2H-WSe2 (monolayer, free-standing), defect: adjacent V_W + V_Se by HSE06 (remark: not checked against measurements) -> formation energy when neutral (from bcc W and solid Se) 6.85 eV, energy of formation when neutral, tungsten-rich environment 5.87 eV, energy of formation when neutral, selenium-rich environment 4.90 eV
Nb on Mo's site in free-standing monolayer MoS2 (2H) under 2% biaxial compression by r²SCAN+rVV10 (remark: a lower bound, as the guest's own compounds aren't counted; not checked against measurements) -> formation energy of the neutral defect, Mo-rich, relative to body-centred cubic Nb -0.15 eV, formation energy of the neutral defect, S-rich, relative to body-centred cubic Nb -2.88 eV
vanadium-substituted W site in free-standing monolayer 2H-WS2 by rev-vdW-DF2 (remark: a lower bound, as the guest's own compounds aren't counted; not checked against measurements) -> formation energy of the neutral defect, W-rich, relative to body-centred cubic V 0.07 eV, formation energy of the neutral defect, S-rich, relative to body-centred cubic V -2.42 eV